initially bare Si(100), with buckled dimers (p(2×2)), after adsorbing 13.5 F per nm², 1.18 nm² cell by r2SCAN+rVV10 (remark: a rebuilt layer, which a real surface needn't reach) -> average Bader atomic charge before the modification, for lifted surface Si bonded to 3 of the added F -0.35 e, post-modification mean Bader charge, lifted surface Si bonded to 3 added F 2.57 e
initially bare Cu2O(111), after adsorbing 7.3 HBr per nm², 1.24 nm² cell by r2SCAN+rVV10 (remark: a rebuilt layer, which a real surface needn't reach) -> mean QTAIM (Bader) atomic charge in the starting surface, surface O subsequently bonded to 1 added H -1.10 e, post-modification mean Bader charge of surface O bound to 1 added H -1.18 e, mean O–Cu back-bond length before modification, for back bonds that stay intact, surface O bonded to 1 of the added H 1.821 angstrom, mean O–Cu back-bond length after modification, intact back bonds of surface O bonded to 1 added H 1.924 angstrom
S adsorbed on clean TiN(100), coverage 11.2 nm⁻², periodic surface cell, 0.71 nm² in area by r2SCAN+rVV10 (remark: a rebuilt layer, which a real surface needn't reach) -> mean QTAIM (Bader) atomic charge in the starting surface, surface Ti subsequently bonded to 3 added S 1.84 e, post-modification mean Bader charge of surface Ti bound to 3 added S 1.92 e, mean Ti–N back-bond length before modification, for back bonds that stay intact, surface Ti bonded to 3 of the added S 2.118 angstrom, mean Ti–N back-bond length after modification, intact back bonds of surface Ti bonded to 3 added S 2.093 angstrom
Cl/Ir(100) with 13.6 Cl atoms nm⁻² adsorbed on the originally clean surface, periodic surface cell, 1.18 nm² in area by r2SCAN+rVV10 (remark: a rebuilt layer, which a real surface needn't reach) -> mean QTAIM (Bader) atomic charge in the starting surface, surface Ir subsequently bonded to 1 added Cl -0.06 e, post-modification mean Bader charge of surface Ir bound to 1 added Cl 0.18 e, starting mean length of the surviving Ir–Ir back bonds at surface Ir to which 1 added Cl will be bonded 2.670 angstrom, average length of the unbroken Ir–Ir back bonds after surface modification, for surface Ir atoms with 1 added Cl attached 2.676 angstrom
HBr-dosed m-WO3(001), initially clean, at an uptake of 1.8 HBr nm⁻², periodic surface cell, 1.08 nm² in area by r2SCAN+rVV10 -> mean QTAIM (Bader) atomic charge in the starting surface, surface O subsequently bonded to 2 added H -0.79 e, post-modification mean Bader charge of surface O bound to 2 added H -1.22 e
F adsorbed on clean ZrN(100), coverage 19.1 nm⁻², periodic surface cell, 0.84 nm² in area by r2SCAN+rVV10 (remark: a rebuilt layer, which a real surface needn't reach; the slab may be too thin) -> mean QTAIM (Bader) atomic charge in the starting surface, surface Zr subsequently bonded to 2 added F 1.99 e, post-modification mean Bader charge of surface Zr bound to 2 added F 2.50 e, mean Zr–N back-bond length before modification, for back bonds that stay intact, surface Zr bonded to 2 of the added F 2.279 angstrom, mean Zr–N back-bond length after modification, intact back bonds of surface Zr bonded to 2 added F 2.261 angstrom
initially clean SrO-terminated tetragonal SrTiO3(001) slab with 14.9 HF per square nanometre adsorbed, periodic surface cell, 1.21 nm² in area by r2SCAN+rVV10 (remark: a rebuilt layer, which a real surface needn't reach) -> mean QTAIM (Bader) atomic charge in the starting surface, surface Sr subsequently bonded to 5 added F 1.61 e, post-modification mean Bader charge of surface Sr bound to 5 added F 1.71 e, mean Sr–O back-bond length before modification, for back bonds that stay intact, surface Sr bonded to 5 of the added F 2.658 angstrom, mean Sr–O back-bond length after modification, intact back bonds of surface Sr bonded to 5 added F 2.865 angstrom
S/Ag(111) with 4.6 S atoms nm⁻² adsorbed on the originally clean surface, periodic surface cell, 0.86 nm² in area by r2SCAN+rVV10 (remark: a rebuilt layer, which a real surface needn't reach) -> mean QTAIM (Bader) atomic charge in the starting surface, surface Ag subsequently bonded to 1 added S -0.01 e, post-modification mean Bader charge of surface Ag bound to 1 added S 0.13 e, starting mean length of the surviving Ag–Ag back bonds at surface Ag to which 1 added S will be bonded 2.881 angstrom, average length of the unbroken Ag–Ag back bonds after surface modification, for surface Ag atoms with 1 added S attached 2.884 angstrom
initially adsorbate-free monoclinic ZrO2(001) (restructured, HCl uptake of 2.8 molecules nm⁻²), periodic surface cell, 1.07 nm² in area by r2SCAN+rVV10 (remark: a rebuilt layer, which a real surface needn't reach) -> mean QTAIM (Bader) atomic charge in the starting surface, surface O subsequently bonded to 1 added H -1.25 e, post-modification mean Bader charge of surface O bound to 1 added H -1.31 e, mean O–Zr back-bond length before modification, for back bonds that stay intact, surface O bonded to 1 of the added H 1.987 angstrom, mean O–Zr back-bond length after modification, intact back bonds of surface O bonded to 1 added H 2.160 angstrom